First-principles data

compound	method	remark	result
the gas-phase dissociative ionization e⁻ + SnF(NH2) → Sn(NH2)⁺ + F + 2 e⁻	r²SCAN-D4//ωB97X-D3(BJ)	not checked against measurements	minimum energy thermochemically required for the reaction at 0 K 11.95 eV
gaseous MoOClF3	ωB97X-D3(BJ)	-	permanent dipole moment 0.51 D